According to phonons alone in r2SCAN, at 300 K, Nb3GaSi (Cmmm) has a mean free path of electrons at 300 K in r2SCAN, with any correction for spin-orbit coupling of 7.3 nm and a phonon-limited resistivity at 300 K in r2SCAN, with any correction for spin-orbit coupling of 35.17 μΩ cm. At the the Boltzmann equation for a metal (on r2SCAN's electron-phonon coupling, with PBEsol's spin-orbit correction) level, Ta3Mo5 (Immm) shows a mean free path of electrons at 300 K in r2SCAN, with any correction for spin-orbit coupling of 19.4 nm, a phonon-limited resistivity at 300 K in r2SCAN, with any correction for spin-orbit coupling of 5.16 μΩ cm, a resistivity at 300 K of a square wire 8 nm wide in r2SCAN, with any correction for spin-orbit coupling of 13.4 μΩ cm, a Drude lifetime of the electrons at 300 K in r2SCAN, with any correction for spin-orbit coupling of 22.0 fs, a ratio of the highest to the lowest resistivity by direction of 1.91 and a phonon-limited resistivity at 300 K along the best direction of 4.33 μΩ cm.